At the PBEsol ΔSCF on r²SCAN+rVV10 geometries level, a C atom (in a molecule with no bond to the surface; bonded to H and 2 C; one of 2 alike) of intact adsorbed Ni(acac)2 on α-cristobalite SiO2(101) with 4.9 single silanols per nm² (coverage 0.61 per nm²) (remark: not checked against measurements) shows a core-level C 1s binding-energy shift (relative to C bonded to H and 2 C in gaseous Ni(acac)2) of 0.48 eV.